First-principles data

CoCp(CO)2 adsorbed on bare amorphous InGaZnO4, 0.86 intact molecules per nm²; r2SCAN+rVV10 (remark: not checked against measurements; one small patch, and a learned potential made the glass; a bond of the surface opens); adsorption energy (negative if bound) -2.43 eV
MgO (space group Fm-3m), As on Mg's site, charge +1, no free-carrier scattering, 1e20 defects/cm³; PBEsol (partly with r2SCAN force constants) + T-matrix and Boltzmann transport (remark: the same calculation in r2SCAN missed its lab check on dopants that give free carriers); κ_lat at room temperature with the defects modeled as pure mass disorder 45.5 W/(m K)
gas-phase dissociative ionization e⁻ + SiH2(OEt) → SiH(OEt) + H⁺ + 2 e⁻; r2SCAN-D4//ωB97X-D3(BJ) (remark: not checked against measurements); thermochemical threshold at 0 K 16.15 eV
the reaction CH2CH* → C2H2* + H* on Cu(111); harmonic transition-state theory on optB88-vdW//rev-vdW-DF2 (remark: the same calculation in rev-vdW-DF2 missed its lab check on barriers); lg(k_fwd/s⁻¹) at 200 °C 3.8; lg(k_fwd/s⁻¹) at 300 °C 5.3; lg(k_fwd/s⁻¹) at 400 °C 6.4; log10 of the reverse rate constant in s⁻¹ at 300 °C, per site at unit coverages 6.0
the gas-phase protolysis SiBr4 + HCOOH → SiBr3OCHO + HBr; transition-state theory with Eckart tunneling on PBE0-D3(BJ)//ωB97X-D3(BJ) (remark: the same calculation in ωB97M-V missed its lab check on rates; part of the path wasn't followed, so the barrier may be higher); decadic logarithm of the reaction rate constant in cm³ per molecule per second at 100 °C in the high-pressure limit -24.6; decadic logarithm of the reaction rate constant in cm³ per molecule per second at 200 °C in the high-pressure limit -22.5; decadic logarithm of the reaction rate constant in cm³ per molecule per second at 300 °C in the high-pressure limit -21.1; decadic logarithm of the reaction rate constant in cm³ per molecule per second at 400 °C in the high-pressure limit -20.1
gas-phase dissociation InH3(NCMe) → InH2(NCMe) + H, NCMe: acetonitrile; CCSD(T)//ωB97X-D3(BJ) (remark: not checked against measurements); ΔE_diss(0 K) 3.15 eV
gas-phase reaction NbF4(hmds) → NbF4 + hmds, hmds: bis(trimethylsilyl)amido; PBE0-D3(BJ); R(Nb-N_LG) in the reactant, LG = leaving group 1.905 Å; total Wiberg-Mayer bond order to the leaving ligand 1.20; relaxed bond force constant k_relaxed for the bond that dissociates 387 N/m; q_Bader(leaving ligand) in the reactant -0.30 e; bond snapping energy (electronic, unrelaxed fragments) 488 kJ/mol
prereaction complex for the ligand exchange In(CH3)3(g) + AlH(CH3)2(g) → InH(CH3)2(g) + Al(CH3)3(g), multiplicity = 1; ωB97X-D3(BJ); entropy difference ΔS vs. free reactants (298 K, 1 bar) -200.6 J/(mol K); internuclear distance R(In–Al) of the additional bond between the two reactant fragments 2.72 Å; Mayer bond index of the additional In–Al bond joining the two reactants 0.18; internuclear distance R(In–C) of the additional bond between the two reactant fragments 2.39 Å; Mayer bond index of the additional In–C bond joining the two reactants 0.44; net charge of the first reactant fragment from Hirshfeld population analysis 0.13 e